Simulation summary

formula	space group	system	theory	remark	result
Cs3Y(PO4)2	P21, #4	Y_Cs center, site at 0.33 0.6 0.96, multiplicity 2, Wyckoff letter a	r2SCAN with HSE06 band edges	further charges may be stable	no. of unpaired electrons for defect charge +2 0.00; no. of unpaired electrons for defect charge +1 1; no. of unpaired electrons for defect charge 0 0.00
6H-zinc sulfide	-	Zn diffusing interstitially, ion charge: 2, path: the easiest	HSE06 on a learned potential's paths	-	migration barrier 0.68 eV
(0 0 1) rhodium vanadate surface	Cmcm, #63	terminated by half a plane of Rh over O, from the bulk band edges	DFT-r2SCAN	-	CBM depth below vacuum 4.91 eV
(1 0 0) cristobalite-type germanium dioxide surface	P41212, #92	terminated by GeO over O	DFT-r2SCAN	-	filled surface-state level above Ev 0.53 eV; average surface stress (fxx + fyy)/2 (positive in tension) -2.2 N/m
YZnPO	R-3m, #166	Zr_Y center, under the most favorable growth conditions for the defect	r2SCAN with HSE06 band edges	-	formation energy at the VBM for charge state +1 -0.07 eV; formation energy at the VBM for charge state -1 3.23 eV; formation energy at the VBM for charge state -2 5.33 eV; formation energy at the VBM for charge state -3 7.86 eV
(10-10) hexagonal perovskite Ba3MgRu2O9 surface	-	terminated by Ba2O2 (out of Ba2Ru2O2) over 2 O, 2 Ru (out of Ba2Ru2O2) and 4 O	DFT-r2SCAN	-	atom-projected moment m of the Ru atoms closest to the surface 1.33 μ_B
bismuth telluride	C2/m, #12	F_Te center, 4i site, fractional coordinates 0.43, 0, 0.14, growth regime where this defect forms most readily	r2SCAN+rVV10 with HSE06 band edges	-	midgap formation energy 0.73 eV
YIn3S6	P21/m, #11	In_Y center	r2SCAN with HSE06 band edges	-	free-to-bound emission linewidth at 300 K (hole capture in charge state -1) 0.32 eV